First-principles data

According to r²SCAN, a (110)-oriented surface of Pt4NiAg in No. 123 (3.9 Å film) (remark: doubtful: it includes the strain energy of another functional's geometry) has a surface energy per unit area of 2.03 J m⁻².

According to TM, the (110) surface of TiMn2Al in Fm-3m (4.2 Å film) (remark: doubtful: it includes the strain energy of another functional's geometry) has a surface energy per unit area of 2.56 J m⁻².

At the GGA-PBEsol level, the (001) surface of Tl2HgBr4 in C2/m (7.4 Å film) shows a surface energy per unit area of 0.06 J m⁻².

At the HSE level, a (100)-oriented surface of LuCo2Ge2 in No. 139 (5.8 Å film) (remark: doubtful: it includes the strain energy of another functional's geometry) shows a surface energy per unit area of 2.15 J m⁻².

According to r²SCAN, a (001)-oriented surface of CrBr2 in No. 136 (9.4 Å film) has a surface energy per unit area of 0.59 J m⁻².

At the DFT-LDA level, the (010) surface of Cu2HgGeSSe3 in Cm (4.0 Å film) (remark: doubtful: it includes the strain energy of another functional's geometry) shows a surface energy per unit area of 0.56 J m⁻².

According to r²SCAN, a (100)-oriented surface of LaRhPdP2 in No. 129 (6.3 Å film) has a surface energy per unit area of 1.26 J m⁻².

At the r²SCAN level, a (110)-oriented surface of zircon-type TmVO4 (7.5 Å film) (remark: doubtful: the cell isn't fully relaxed) shows a surface energy per unit area of 0.96 J m⁻².

At the GGA-PBEsol level, a (100)-oriented surface of PdAu6In2 in No. 12 (8.9 Å film) shows a surface energy per unit area of 1.03 J m⁻².

At the HSE level, a (100)-oriented surface of SrCuZnGe2 in No. 129 (6.4 Å film) (remark: doubtful: it includes the strain energy of another functional's geometry) shows a surface energy per unit area of 0.82 J m⁻².

At the BEEF-vdW level, the (110) surface of Ti4WCo3 in P4/mmm (6.4 Å film) (remark: doubtful: it includes the strain energy of another functional's geometry) shows a surface energy per unit area of 2.23 J m⁻².

According to GGA-PBEsol, the (11-20) surface of wurtsalt ZnZrN2 in P3m1 (9.8 Å film) has a surface energy per unit area of 1.55 J m⁻².